First-principles data

Task: estimate the PBEsol on r2SCAN+rVV10 geometries result for a freestanding (101)-oriented tetragonal Hf0.5Zr0.5O2 (P42/nmc) thin film with a thickness of 6 cation layers ((hkl) relative to a 3.6 Å × 3.6 Å × 5.2 Å cell, planes alternately Hf and Zr, adsorbate-free, 1 Mg on Hf sites with 1 V_O per 45 Å² cell, dopants in the first cation layer) (remark: not checked against measurements; the doped film is only metastable).
Answer: solution energy (taking up rock-salt MgO and giving off monoclinic HfO2) 0.013 eV per Mg and change on doping in the vacuum-level step (face near the dopants minus far face) -0.22 eV